Computed values

compound  space group  system  theory  result
CHN$_{2}$Se$_{2}$  P2$_{1}$/m, #11  -  r2SCAN+D4  computed direct band gap 0.37 eV
VNi$_{8}$  I4/mmm, #139  -  r2SCAN+rVV10  magnetic moment 0.3 μ_B/atom
ScCu$_{4}$Be  P6$_{3}$mc, #186  -  DFT-r2SCAN  shear modulus 63 GPa; Young modulus 164 GPa
Li$_{2}$ZrN$_{2}$  P-3m1, #164  -  DFT-HSE06  computed electronic band gap 2.8 eV
ReGaSi  P3212  -  DFT-r2SCAN  ρ$_{calc}$ 11.58 g/cc; signed distance to the hull of all other phases (positive above) 67 meV per atom; E$_{coh}$ per atom 5.23 eV per atom
RbRh$_{2}$Ge$_{2}$  I4/mmm, #139  -  DFT-r2SCAN  incompressibility 36 GPa
TlLaOS$_{2}$  P4/nmm, #129  -  r2SCANh  computed direct band gap 2.08 eV; computed band gap including spin-orbit coupling 2.04 eV; ρ$_{calc}$ 6.48 g/cc; signed distance to the hull of all other phases (positive above) 34 meV per atom
KSnAs  P6$_{3}$mc, #186  -  DFT-r2SCAN  ρ$_{calc}$ 4.07 g/cc; E$_{coh}$ per atom 2.83 eV per atom
Cs2NaAgCl6  Fm-3m  -  r2SCAN+rVV10  volume magnetization μ$_{0M}$ 0.00 T
BeFe$_{2}$(SO$_{4}$)F$_{4}$  Amm2, #38  start: r²SCAN  G0W0 from r2SCAN  r2SCAN+G0W0 band gap 4.90 eV; minimum spin-conserving direct band gap (r2SCAN+G0W0) 4.91 eV; spin splitting of the conduction band edge (r2SCAN+G0W0) 0.00 eV; valence band edge spin splitting (G0W0 on r2SCAN) 0.00 eV
RbCu$_{2}$F$_{7}$  P2/c, #13  -  DFT-r2SCAN  mean atomic volume 13 Å³ per atom
Cs$_{2}$P$_{4}$S$_{11}$  P1, #1  -  r2SCAN+rVV10  magnetic moment 0.0 μ_B/atom
Cs$_{2}$HgSn  Cmcm, #63  -  DFT-r2SCAN  ρ$_{calc}$ 5.10 g/cc; signed distance to the hull of all other phases (positive above) 11 meV per atom; E$_{coh}$ per atom 1.61 eV per atom
LuUIr$_{2}$  Fm-3m, #225  -  DFT-r2SCAN  formation energy from the elements -0.7 eV per atom
CrIrF6  R-3  -  r2SCAN+U  magnetic moment 0.4 μ_B/atom
CaEu$_{2}$WO$_{6}$  R-3, #148  -  r2SCAN+rVV10  maximum on-site magnetic moment 6.60 Bohr magnetons; volume magnetization μ$_{0M}$ 1.21 T; energy change from FM to the most stable non-FM ordering 2 meV per magnetic atom